First-principles data

At the r²SCAN level, ordered Sn₀.₈Ge₀.₂S in I4, #79 shows an electrons per atom (filled shells, S 3p) of 4.6 and a band centre from the valence band top (filled shells, S 3p) of -3.69 eV. At the r²SCAN level, NaRaPS₄ in P2₁/m, #11 shows a r2SCAN gap without the coupling of 2.77 eV. At the r²SCAN level, Ti₈Mo₂Fe in C2/m, #12 shows a states at the Fermi level of 0.92 per eV per atom. At the r²SCAN level, EuTc(PO4)2 in C2/m shows a formation energy of -2.50 eV/atom. At the r2SCAN+rVV10 level, CaAg₂F₆ in P1̄, #2 shows an elastic constant (C45) of 7.0 GPa, an elastic constant (C46) of -5.3 GPa and an elastic constant (C56) of -2.7 GPa. According to r²SCAN, Sc₂Mg₂PdPt₂Zn in P4̄m2, #115 has a field gradient Vzz (Zn) of 0.18 ×10²¹ V/m², a field gradient's asymmetry (Zn) of 0.00, a quadrupole coupling size (Zn) of 0.518 MHz and a highest NQR line (Zn) of 0.155 MHz. According to HSE06, KSr₃RhO₆ in R3̄c, #167 has a calculated least direct gap of 1.53 eV. According to r²SCAN, LaY₃Ru in Cm, #8 has a states at the Fermi level per eV per atom of its element (La 5d) of 0.81, a states at the Fermi level per eV per atom of its element (La 4f) of 0.080, a states at the Fermi level per eV per atom of its element (Y 4d) of 0.79 and a states at the Fermi level per eV per atom of its element (Ru 4d) of 0.32. According to r2SCAN+rVV10, FrGdS₄ in P4/nbm, #125 has an electron density of states mass of 2.5 m_e, an effective density of conduction states at 300 K of 1e+20 per cm³, a distance to the next conduction band of its spin of 0.24 eV, a hole mass of 0.58 m_e, a hole density of states mass of 1.4 m_e and an effective density of valence states at 300 K of 4.3e+19 per cm³. At the r2SCAN+rVV10 level, BaMnC in P4/nmm, #129 shows a largest spin moment within a sphere of 1.99 μB. At the r2SCAN+rVV10 level, ordered Cs₀.₃₇₅Rb₀.₅K₀.₁₂₅Cl in R3̄m, #166 shows a field gradient Vzz (Cs) of 2.61 ×10²¹ V/m², a field gradient's asymmetry (Cs) of 0.14, a quadrupole coupling size (Cs) of 0.216 MHz, a highest NQR line (Cs) of 0.046 MHz, a field gradient Vzz (K) of -0.48 ×10²¹ V/m² and a field gradient's asymmetry (K) of 0.00. At the r²SCAN level, K₂Cr₂HAsO₁₀ in P3₂21, #154 shows a formation energy of -1.75 eV/atom.